DFT results

- Cr₄Mo₃V₂ (101̄0) in No. 164, film thickness 10.9 Å: LDA D(E) averaged from about 0.2 eV below to about 0.2 eV above EF 0.792 states/eV per atom
- BCo₆Sn₂ in No. 225: HSE06 (remark: doubtful: the run may have ended in a false, metastable or unconverged electronic or spin state) D(E) averaged from about 0.2 eV below to about 0.2 eV above EF 0.444 states/eV per atom, spin polarization near the Fermi level -40.62 %, largest local magnetic moment (spin contribution) 1.352 μB
- Nb3Ir4Zn in P4/mmm, (110) surface, 6.1 Å film: r2SCAN D(E) averaged from about 0.2 eV below to about 0.2 eV above EF 0.948 states/eV per atom
- IrCo2Pt in R-3m, (11-20) surface, 5.3 Å film: HSE06 D(E) averaged from about 0.2 eV below to about 0.2 eV above EF 0.168 states/eV per atom, spin polarization near the Fermi level -19.05 %, largest local magnetic moment (spin contribution) 2.373 μB
- BaGa₄ (100) in No. 139, film thickness 9.1 Å: r2SCAN+SOC (remark: doubtful) D(E) averaged from about 0.2 eV below to about 0.2 eV above EF 0.534 states/eV per atom
- Mo3IrPt2 in P2/m, (100) surface, 4.9 Å film: HSE06 D(E) averaged from about 0.2 eV below to about 0.2 eV above EF 0.540 states/eV per atom
- Mo₂V₇ (100) in No. 12, film thickness 9.0 Å: HSE06 D(E) averaged from about 0.2 eV below to about 0.2 eV above EF 0.712 states/eV per atom
- CGaHfTa (112̄0) in No. 164, film thickness 7.9 Å: PBEsol D(E) averaged from about 0.2 eV below to about 0.2 eV above EF 0.589 states/eV per atom
- BPd₆Y₂ (101̄1) in No. 166, film thickness 9.7 Å: PBEsol (remark: doubtful) D(E) averaged from about 0.2 eV below to about 0.2 eV above EF 0.321 states/eV per atom
- CoNi₂Si₂Ti (001) in No. 11, film thickness 13.9 Å: HISS D(E) averaged from about 0.2 eV below to about 0.2 eV above EF 0.372 states/eV per atom
- Ni₃Sn₂ in No. 166: r2SCAN+rVV10 D(E) averaged from about 0.2 eV below to about 0.2 eV above EF 0.560 states/eV per atom
- AlAu₂LaZn in No. 119: r2SCAN+SOC D(E) averaged from about 0.2 eV below to about 0.2 eV above EF 0.622 states/eV per atom
- AlAuTa in No. 129: HSE12s D(E) averaged from about 0.2 eV below to about 0.2 eV above EF 0.374 states/eV per atom
- AgSc₄Zn₅ (110) in No. 123, film thickness 9.3 Å: r2SCAN D(E) averaged from about 0.2 eV below to about 0.2 eV above EF 0.800 states/eV per atom
- Ta₅Te₂ in No. 139, 2D sheet, 2L: rev-vdW-DF2 D(E) averaged from about 0.2 eV below to about 0.2 eV above EF 0.677 states/eV per atom
- CuIr (100) in No. 12, film thickness 4.3 Å: r2SCAN D(E) averaged from about 0.2 eV below to about 0.2 eV above EF 1.502 states/eV per atom
- AlPt₂Y (112̄0) in No. 166, film thickness 4.3 Å: MS-PBEl (remark: doubtful) D(E) averaged from about 0.2 eV below to about 0.2 eV above EF 0.310 states/eV per atom
- Hf4TiN4 in I4/m, (001) surface, 6.8 Å film: WC D(E) averaged from about 0.2 eV below to about 0.2 eV above EF 0.400 states/eV per atom
- CaLa2Ir in R-3m: HSE12+SOC D(E) averaged from about 0.2 eV below to about 0.2 eV above EF 0.786 states/eV per atom, mean Fermi speed 3.974 10⁵ m/s
- CoNi₃ (112̄0) in No. 187, film thickness 4.9 Å: r2SCAN D(E) averaged from about 0.2 eV below to about 0.2 eV above EF 0.887 states/eV per atom, spin polarization near the Fermi level -72.72 %, largest local magnetic moment (spin contribution) 2.121 μB
- AgAuPtZn (110) in No. 99, film thickness 8.1 Å: optB88-vdW (remark: doubtful) D(E) averaged from about 0.2 eV below to about 0.2 eV above EF 0.352 states/eV per atom
- Ni₂PtRu (110) in No. 123, film thickness 9.3 Å: WC D(E) averaged from about 0.2 eV below to about 0.2 eV above EF 1.310 states/eV per atom
- CoGaPtTi (100) in No. 119, film thickness 7.7 Å: LDA D(E) averaged from about 0.2 eV below to about 0.2 eV above EF 0.652 states/eV per atom
- MnRu2Sn in Fm-3m, (110) surface, 6.5 Å film: r2SCAN (remark: not the ground state) D(E) averaged from about 0.2 eV below to about 0.2 eV above EF 0.895 states/eV per atom, largest local magnetic moment (spin contribution) 4.051 μB
- V4Al3 in I4/mmm: r2SCAN D(E) averaged from about 0.2 eV below to about 0.2 eV above EF 0.539 states/eV per atom
- CuIr₂La₂ (100) in No. 71, film thickness 4.3 Å: r2SCAN (remark: doubtful) D(E) averaged from about 0.2 eV below to about 0.2 eV above EF 0.632 states/eV per atom
- PdRhYZn (110) in No. 216, film thickness 4.5 Å: PBEsol D(E) averaged from about 0.2 eV below to about 0.2 eV above EF 0.429 states/eV per atom
- CaInMg (100) in No. 62, film thickness 7.7 Å: AM05 D(E) averaged from about 0.2 eV below to about 0.2 eV above EF 0.538 states/eV per atom
- Ge₂MgSrZn₂, slab model of the (112̄0) surface, ≈9-Å-thick layer with the outermost Zn substituted by Ag, indices in the ordered crystal's lattice basis: MS1 D(E) averaged from about 0.2 eV below to about 0.2 eV above EF 0.432 states/eV per atom
- Ge₄IrRh (110) in No. 141, film thickness 6.2 Å: PBEsol D(E) averaged from about 0.2 eV below to about 0.2 eV above EF 0.505 states/eV per atom
- AgMgPdSr (112̄0) in No. 160, film thickness 9.2 Å: r2SCAN (remark: doubtful) D(E) averaged from about 0.2 eV below to about 0.2 eV above EF 0.445 states/eV per atom
- Cu₃MgNi₂ (0001) in No. 166, film thickness 12.5 Å: HSEsol (remark: doubtful) D(E) averaged from about 0.2 eV below to about 0.2 eV above EF 0.473 states/eV per atom